DFT results

r2SCAN predicts that a Zn atom (bonded to 4 O; 3.58 Å from the defect) at an O vacancy holding one H (charge -1; as H on metal; the missing O was bonded to 1 Ga and 2 Zn; nearest metals Zn at 1.9 Å, Ga at 2.0 Å, Zn at 2.1 Å, Ga at 2.6 Å and Zn at 2.9 Å) in InGaZnO4 with an amorphous structure (remark: not checked against measurements; a learned potential made the glass; metals trap two of the electrons, and in HSE06 such forms are almost never as stable as charge +1; includes a lasting rearrangement of the glass; without the cell's charged background, about 0.2 eV higher per unit of positive charge; with the core hole its sign may differ) has a Zn 1s BE shift (initial state only) vs. mean Zn BE of the defect-free film of 0.35 eV and a change in the atom's initial-state Zn 1s binding energy on introducing the defect of 0.09 eV.